First-principles data

Calculations on H2 adsorbed on amorphous MoO3 with 4.1 OH per nm² (a model of molybdenum's native oxide) (1.46 nm² cell) with transition-state theory on HSE06-D3(BJ)//r2SCAN+rVV10 (remark: not checked against measurements; one patch of a glass that a learned potential made) yield a log10(k_des/s⁻¹) for molecular desorption at 150 °C of 12.6, a log10(k_des/s⁻¹) for molecular desorption at 250 °C of 12.7, a log10(k_des/s⁻¹) for molecular desorption at 350 °C of 12.8 and a log10(k_des/s⁻¹) for molecular desorption at 450 °C of 12.9.